Computed values

Within r²SCAN+rVV10, La3Au3Bi4(110) surface [I-43d] (a half-occupied layer of Bi termination above LaAu) is found to have a Bi surface-atom displacement along the outward normal, referenced to the slab center of 0.02 Å. SrHf4(AsO4)6(01-12) surface [R-3] (As termination above O) was studied in r2SCAN, where its As surface-atom displacement along the outward normal, referenced to the slab center equals -0.09 Å.